Simulation summary

cubic NbKO₃, +2.4% uniaxial strain along [111], other dimensions held by r2SCAN => energy relative to the unstrained cell 6.761 meV/atom, uniaxial stress, positive in tension 7.558 GPa